First-principles data

According to r²SCAN+rVV10 shifted to the HSE06 gap, tetragonal Li1 Mn1 Rb1 Se2 (I-4m2) has a RI (long-wavelength limit) of 2.14, an optical permittivity ε<sub>opt</sub> of 4.57, an optical constant n at 589 nm of 2.24, a Δn (long-wavelength limit) of 0.093, a birefringence at 589 nm of 0.125 and a reciprocal dispersive power of 14. At the r²SCAN+rVV10 level, La6SbAs3Te2 (C2/m) shows an average Bader volume of La of 23.8 Å³, an average Bader volume of Sb of 43.4 Å³, an average Bader volume of As of 36.3 Å³ and an average Bader volume of Te of 42.4 Å³. At the DFT (r2SCAN) level, tetragonal Hf1 Mn1 Ru1 Ta1 (P4mm) shows an average interband contribution to Im(ε) in the 800–2500 nm range of 21. According to DFT (r2SCAN), cubic Al1 Mn4 Ta1 (F-43m) has an imaginary part of the dielectric constant due to interband transitions at 3 eV of 18 and an imaginary part of the dielectric constant due to interband transitions at 5 eV of 9.4. At the DFT (r2SCAN) level, VNiRhGa (I-4m2) shows a calculated energy gap of 0.00 eV. According to r²SCAN shifted to the HSE06 gap + SOC, monoclinic C<sub>6</sub>H<sub>16</sub>Br<sub>4</sub>N<sub>2</sub>Pb (P2<sub>1</sub>/c) has a calculated offset of the absorption onset above the band gap of 0.00 eV, an optical absorption edge at 10 μm⁻¹ (direct transitions only) of 3.53 eV, an absorption coefficient at 589 nm from direct transitions of 0.00 per μm and an ideal solar cell efficiency η (thickness L = 0.5 μm, direct absorption) of 10.8 %. According to r²SCAN+rVV10, monoclinic C<sub>13</sub>H<sub>20</sub>O<sub>4</sub> (C2) has an average Bader charge of C of 0.33 e, an average Bader charge of H of 0.02 e and an average Bader charge of O of -1.18 e. At the r²SCAN+rVV10 level, triclinic Cl8 Hf1 Li2 Sr1 (P-1) shows a zz component of the Li electric-field-gradient tensor in its principal axis system of 0.093 ×10²¹ V/m², a η of the EFG at Li of 0.35, a magnitude of C<sub>Q</sub>(Li) of 0.090 MHz, a frequency of the uppermost Li NQR line of 0.046 MHz, a zz component of the Sr electric-field-gradient tensor in its principal axis system of 6.64 ×10²¹ V/m² and a η of the EFG at Sr of 0.82. According to DFT (r2SCAN), trigonal Hf2 Mg1 Sc2 (P-3m1) has an E<sub>f</sub> of 0.01 eV per atom. At the r²SCAN+rVV10 level, trigonal CaRe<sub>3</sub>(OH)<sub>3</sub>S<sub>4</sub>·3H<sub>2</sub>O (P-3) shows an incompressibility of 43 GPa. According to DFT (r2SCAN), monoclinic ordered CaGe<sub>0.5</sub>Si<sub>0.5</sub> (P2<sub>1</sub>/m) has an average Bader charge of Ca of 1.34 e, an average Bader charge of Ge of -1.41 e and an average Bader charge of Si of -1.27 e. According to DFT (r2SCAN), tetragonal Ir2 Ta1 V1 (P4/mmm) has a maximum ρλ over the transport axes of 23.8 ×10⁻¹⁶ Ω m². According to DFT (r2SCAN), monoclinic In1 S2 Se3 Y6 (C2/m) has an absorption cross section per particle volume (C<sub>abs</sub>/V) for a small sphere immersed in water, 400 to 700 nm of 32 μm²/μm³ and an absorption cross section per particle volume (C<sub>abs</sub>/V) for a small sphere immersed in water, 700 to 1350 nm of 11 μm²/μm³. According to DFT (r2SCAN), tetragonal O5 S2 Sc2 Ti2 (I4/mmm) has a mean atomic volume of 13.7 Å³/atom. At the DFT (r2SCAN) level, tetragonal As8 Hf4 Ni3 (P-4m2) shows an average Bader charge of Hf of 1.76 e, an average Bader charge of Ni of -0.19 e and an average Bader charge of As of -0.81 e. At the r²SCAN+U+rVV10 level, monoclinic Br6 Mn1 Na3 (C2/c) shows an effective valence band density of states (300 K) of 1.5e+20 per cm³, an energy separation to the next valence band of the same spin of 0.00 eV and an absolute energy difference between the majority- and minority-spin VBMs of 0.59 eV.